Computed values

[r2SCAN] Nb5CrMn4 (P4/mmm): mean density of states in a window of roughly ±0.2 eV centred on E_F = 0.422 states/eV per atom, degree of spin polarisation around E_F = -32.06 %, maximum atom-resolved spin moment = 0.867 Bohr magnetons
[LDA] FeCu3 (I4/mmm): mean density of states in a window of roughly ±0.2 eV centred on E_F = 0.902 states/eV per atom, average Fermi velocity = 2.645 10⁵ m/s, degree of spin polarisation around E_F = -69.19 %, maximum atom-resolved spin moment = 2.559 Bohr magnetons
[HSE06] SrAg2Hg6 (Immm), in the SrMg2Hg6 lattice: mean density of states in a window of roughly ±0.2 eV centred on E_F = 0.340 states/eV per atom
[PBEsol] Sc2Zn2SiGe (P-6m2), on the lattice of Eu2Zn2SiGe: mean density of states in a window of roughly ±0.2 eV centred on E_F = 0.668 states/eV per atom
[HSE06] Ta4VW5 (P4/mmm): mean density of states in a window of roughly ±0.2 eV centred on E_F = 0.643 states/eV per atom
[r2SCAN] AgCuIn2Bi4 (P3m1): mean density of states in a window of roughly ±0.2 eV centred on E_F = 0.498 states/eV per atom
[HSE06] MgCdSn2O4 (Cmmm): mean density of states in a window of roughly ±0.2 eV centred on E_F = 0.069 states/eV per atom
[r2SCAN] SrCu4Sb4 (I4/m): mean density of states in a window of roughly ±0.2 eV centred on E_F = 0.282 states/eV per atom
[r2SCAN] MnP-type NiGe, shear strain of +0.75% between the [010] and [100] directions: mean density of states in a window of roughly ±0.2 eV centred on E_F = 0.302 states/eV per atom, strain energy per atom = 0.273 meV/atom, shear component of the stress tensor = 0.885 GPa
[r²SCAN+D3(BJ)] ZrTiVS6 (Cm): mean density of states in a window of roughly ±0.2 eV centred on E_F = 0.205 states/eV per atom, degree of spin polarisation around E_F = 90.32 %, maximum atom-resolved spin moment = 1.070 Bohr magnetons
[LDA] Pr2ZrO2 (I4/mmm) (remark: doubtful: the cells may be in different spin or electronic states, so their differences needn't come from the stated change): mean density of states in a window of roughly ±0.2 eV centred on E_F = 4.321 states/eV per atom
[HSE06] MnFeHfSi2 (I-4m2) (remark: doubtful: it relaxed to a cell whose proportions differ from the given one's by over 8%): mean density of states in a window of roughly ±0.2 eV centred on E_F = 0.267 states/eV per atom, degree of spin polarisation around E_F = -17.66 %, maximum atom-resolved spin moment = 3.554 Bohr magnetons